Calculated properties

amorphous In-Ga oxide (In:Ga = 3:1), O atom (bonded to 4 In; 3.55 Å from the defect) at interstitial H (charge +1; as a hydroxyl; nearest metals Ga at 2.4 Å, In at 2.5 Å, Ga at 2.5 Å, In at 2.5 Å and In at 2.6 Å) by LAK on r2SCAN geometries (remark: such values missed their lab check; a learned potential made the glass; the structure isn't a minimum in HSE06) → quadrupole coupling C_Q of ¹⁷O 1.77 MHz
β-Si₃N₄(0001) surface with 6.0 NH₂ and 6.0 NH groups per nm², surface N atom (bonded to H and Si, and to Hf of the adsorbate; 0.1 Å above the adsorbate-free surface's top heavy atom; one of 2 alike) beside the adsorbed product of the step N-H* + N-Hf(NMe2)3* → (N)2Hf(NMe2)2* + HNMe2 (earlier: Hf(NMe2)4 binds at N-H and loses NMe2 as HNMe2), coverage 0.67 per nm² by HSE06 ΔSCF on r2SCAN+rVV10 geometries (remark: its lab check passed, but had no case like this; the product may have lower forms) → core-level N 1s binding energy (from the vacuum level of the adsorbate-free surface, calibrated to one measured line) 400.64 eV, core-level N 1s binding-energy shift (relative to the substrate's own line) 0.20 eV
β-ditantalum hydride [C222], axes a < b < c by r2SCAN + Boltzmann transport with electron-phonon scattering (remark: this method missed its lab check on Hall coefficients for a constant mean free path) → ordinary weak-field Hall coefficient at 295 K (negative if electron-like) (field along a) 1.73 ×10⁻¹⁰ m³/C, ordinary weak-field Hall coefficient at 295 K (negative if electron-like) (field along b) 1.50 ×10⁻¹⁰ m³/C, ordinary weak-field Hall coefficient at 295 K (negative if electron-like) (field along c) 0.823 ×10⁻¹⁰ m³/C, ordinary weak-field Hall coefficient at 295 K (negative if electron-like) (averaged over directions) 1.35 ×10⁻¹⁰ m³/C, phonon-limited Hall mobility at 295 K (from the means over directions) 12 cm²/(V s)
MoO₂Br₂(a) → MoO₂Br(a) + Br(a) on the Mo(321) facet by harmonic transition-state theory on rev-vdW-DF2 (remark: this method missed its lab check on barriers; it probably has a faster way to split; only an estimate, as no saddle converged) → log10 of the forward rate constant in s⁻¹ (200 °C) 11.1, log10 of the forward rate constant in s⁻¹ (300 °C) 11.3, log10 of the forward rate constant in s⁻¹ (400 °C) 11.5, log10 of the backward rate constant in s⁻¹ (300 °C, per site at unit coverages) 6.0, log10 of the reaction probability per collision from the gas (300 °C) 0.0
alpha-Al2O3 [R-3c], interstitial O, charge +1, spin 1/2, about C1 symmetry, nucleus: O with 4 Al at 1.85 to 2.06 Å, 2.2 Å from the atom with the most spin by HSE → principal ¹⁷O hyperfine value (smallest in size) -4.67 MHz, principal ¹⁷O hyperfine value (middle in size) -4.99 MHz, principal ¹⁷O hyperfine value (largest in size) -77.3 MHz, core-polarization part of the isotropic ¹⁷O hyperfine coupling 19.9 MHz
amorphous In-Ga-Zn-O (In:Ga:Zn = 3:1:1), O atom (of a hydroxyl; neighbours Ga at 1.88 Å (which has 4 O), In at 2.36 Å (5 O); H at 0.993 Å; 0.99 Å from the defect) at an O vacancy holding two H (charge +2; as one H on metal and a hydroxyl; the missing O was bonded to 3 In and 1 Ga; nearest metals Ga at 1.7 Å, In at 2.3 Å, In at 2.6 Å, In at 2.9 Å and In at 3.3 Å) by HSE06 on r2SCAN geometries (remark: such values missed their lab check; a learned potential made the glass) → quadrupole coupling C_Q of ¹⁷O 6.24 MHz, field-gradient asymmetry η 0.39
isolated neutral Pd–I atom pair, lowest electronic state found, classical scattering by the repulsive part of the potential, by centre-of-mass energy by scalar-relativistic ωB97M-V (remark: not checked against measurements) → momentum-transfer cross section (at 100 eV) 5.36 Å², momentum-transfer cross section (at 300 eV) 3.54 Å², momentum-transfer cross section (at 1000 eV) 2.00 Å², momentum-transfer cross section (at 3000 eV) 1.09 Å²
O vacancy at the 180° domain wall on (010) in polar orthorhombic (Pca2₁) HfO₂, with the tetragonal pattern kept and the polar layers in register, at -1% biaxial strain across the polar axis, charge +2, defect at (0.25, 0.25, 0.25) of the non-polar parent's cell, 4-fold O site, one defect per 53 Å² of wall by r2SCAN on r2SCAN+rVV10 geometries (remark: not checked against measurements; uncorrected for its images' field, which can attract the wall) → size of its energy difference between the two domains 0.000 eV